First-principles data

Ga4Ti2Zr in I4/mmm by r2SCAN -> theoretical density 6.68 g cm⁻³, E_compound − E_competing phases -6 meV per atom, cohesive energy of the solid 4.36 eV per atom, Fermi-level density of states 0.62 per eV per atom
ZnFe4B4 in P-4m2 by r2SCAN -> theoretical density 6.99 g cm⁻³, E_compound − E_competing phases 25 meV per atom, cohesive energy of the solid 5.20 eV per atom, Fermi-level density of states 0.40 per eV per atom
BiPb2OF5 in Imm2 by PBEsol -> theoretical density 8.19 g cm⁻³
Hg4BF5 in Cm by optB86b-vdW -> theoretical density 7.47 g cm⁻³
Ga3Cs3As4O12 in P-43m by r²SCAN+rVV10 -> theoretical density 3.72 g cm⁻³, E_compound − E_competing phases 15 meV per atom, cohesive energy of the solid 4.43 eV per atom
Tl3POS3 in R3m by r²SCAN+rVV10 -> theoretical density 6.65 g cm⁻³, cohesive energy of the solid 3.58 eV per atom
SnICl in P21/c by rev-vdW-DF2 -> theoretical density 4.89 g cm⁻³, E_compound − E_competing phases 20 meV per atom
CdBi2S4 in C2/m by r2SCAN -> theoretical density 6.21 g cm⁻³, cohesive energy of the solid 3.03 eV per atom
Hg2BO3 in C2 by r²SCAN+rVV10 -> theoretical density 8.19 g cm⁻³, cohesive energy of the solid 3.94 eV per atom
Tl5Y2O2 in I4/mmm by r²SCAN+rVV10 -> theoretical density 9.92 g cm⁻³, E_compound − E_competing phases 45 meV per atom, cohesive energy of the solid 4.41 eV per atom, Fermi-level density of states 0.38 per eV per atom
V3B3C in Cmcm by r2SCAN -> theoretical density 5.52 g cm⁻³, E_compound − E_competing phases 16 meV per atom, cohesive energy of the solid 6.51 eV per atom, Fermi-level density of states 0.37 per eV per atom
TaO(PO4) in Imm2 by r2SCAN -> theoretical density 5.89 g cm⁻³, cohesive energy of the solid 6.43 eV per atom
Li4Ti11B6O12 in P321 by r2SCAN -> theoretical density 4.61 g cm⁻³, cohesive energy of the solid 6.28 eV per atom, Fermi-level density of states 0.158 per eV per atom
NaPtAg in F-43m by r2SCAN -> theoretical density 8.36 g cm⁻³, E_compound − E_competing phases 498 meV per atom, cohesive energy of the solid 2.97 eV per atom, Fermi-level density of states 0.16 per eV per atom
Al2Li2Si3O10 in P3121 by r2SCAN -> theoretical density 2.39 g cm⁻³, E_compound − E_competing phases 18 meV per atom, cohesive energy of the solid 6.12 eV per atom; vs experimental value: Al2Li2Si3O10 (high-quartz solid solution, P6222): density 2.39 g/cm³ (single crystal)
fcc Ga by r2SCAN -> theoretical density 6.45 g cm⁻³, Fermi-level density of states 0.38 per eV per atom; vs experimental value: Ga (Cmce): density 5.9 g/cm³ (298 K, rounded value)
beta-Li3PO4 in Pmn21 by r²SCAN+rVV10 -> theoretical density 2.54 g cm⁻³, E_compound − E_competing phases -156 meV per atom, cohesive energy of the solid 5.09 eV per atom; vs experimental value: density 2.46 g/cm³ (lithiophosphate, measured specific gravity)
BaAs2 in P21/c by r²SCAN+rVV10 -> theoretical density 5.32 g cm⁻³, E_compound − E_competing phases 1 meV per atom, cohesive energy of the solid 3.77 eV per atom
Zr2PdH2 in I4/mmm by r2SCAN -> theoretical density 7.48 g cm⁻³, E_compound − E_competing phases 61 meV per atom, cohesive energy of the solid 4.62 eV per atom, Fermi-level density of states 0.67 per eV per atom
Zr3SnH in Pm-3m by PBE -> theoretical density 7.23 g cm⁻³, E_compound − E_competing phases 21 meV per atom, cohesive energy of the solid 5.26 eV per atom, Fermi-level density of states 1.34 per eV per atom
CrB-type NbB by r²SCAN+rVV10 -> theoretical density 7.58 g cm⁻³, E_compound − E_competing phases -49 meV per atom, cohesive energy of the solid 7.40 eV per atom, Fermi-level density of states 0.23 per eV per atom; vs experimental value: density 7.5 g/cm³ (theoretical (X-ray) density)
ZrNd3Sb5 in P63/mcm by r2SCAN -> theoretical density 7.53 g cm⁻³, E_compound − E_competing phases 56 meV per atom, Fermi-level density of states 0.39 per eV per atom
B2 CdTb by r2SCAN -> theoretical density 8.62 g cm⁻³, E_compound − E_competing phases -56 meV per atom, Fermi-level density of states 1.05 per eV per atom
Pr4O4TeSe in P4/mmm by r2SCAN -> theoretical density 6.56 g cm⁻³, E_compound − E_competing phases 22 meV per atom